When K3TeF [Pm-3m] is calculated with r2SCAN with spin-orbit coupling, the valley splitting energy at the top of the valence band with the r2SCAN meta-GGA is 0.000 meV.